Simulation summary

CsCl-type cobalt aluminide
functional: PW91
near-Fermi-level density of states (DOS, window half-width ≈ 0.2 eV): 0.407 states/eV per atom

Pd1 Pt1 Si1 (space group No. 12), (100) face, 13.1 Å film
functional: GGA-PBEsol
near-Fermi-level density of states (DOS, window half-width ≈ 0.2 eV): 0.279 states/eV per atom

Al1 Ga4 N3 P2 (space group No. 160)
functional: r²SCAN
near-Fermi-level density of states (DOS, window half-width ≈ 0.2 eV): 0.037 states/eV per atom

Sb2 Sn2 Ti3 (space group No. 12)
functional: GGA-PBE
near-Fermi-level density of states (DOS, window half-width ≈ 0.2 eV): 0.845 states/eV per atom

WAl12 (space group Im-3), (001) surface, 7.6 Å film
functional: GGA-PBEsol
remark: doubtful
near-Fermi-level density of states (DOS, window half-width ≈ 0.2 eV): 0.391 states/eV per atom

hexagonal close-packed ruthenium, (0001) face, 10.6 Å film
functional: GGA-PBE
near-Fermi-level density of states (DOS, window half-width ≈ 0.2 eV): 1.061 states/eV per atom

C1 Mo1 Ti1 (space group No. 156), (11-20) face, 6.0 Å film
functional: GGA-PBE
near-Fermi-level density of states (DOS, window half-width ≈ 0.2 eV): 0.902 states/eV per atom

Mn2 Ni1 Zn1 (space group No. 123), (110) face, 4.1 Å film
functional: GGA-PBEsol
near-Fermi-level density of states (DOS, window half-width ≈ 0.2 eV): 0.659 states/eV per atom
spin polarization near E_F: -23.79 %
largest local spin magnetic moment μ_spin: 3.503 μB

copper, slab model of the (001) surface, about 11 Å thick, with Ir for the outermost Cu
functional: GGA-PBE
near-Fermi-level density of states (DOS, window half-width ≈ 0.2 eV): 0.966 states/eV per atom

RhAl, (110) film, about 8 Å thick, with Fe for the outermost Al
functional: DFT-LDA
near-Fermi-level density of states (DOS, window half-width ≈ 0.2 eV): 0.744 states/eV per atom
spin polarization near E_F: -34.84 %
largest local spin magnetic moment μ_spin: 3.185 μB

bcc indium, (001) face, 5.6 Å film
functional: GGA-PBEsol
remark: doubtful: the k-mesh, or the interpolation on it, may be too coarse
near-Fermi-level density of states (DOS, window half-width ≈ 0.2 eV): 0.577 states/eV per atom

titanium disilicide, slab model of the (001) surface, about 11 Å thick
functional: SCAN
near-Fermi-level density of states (DOS, window half-width ≈ 0.2 eV): 0.542 states/eV per atom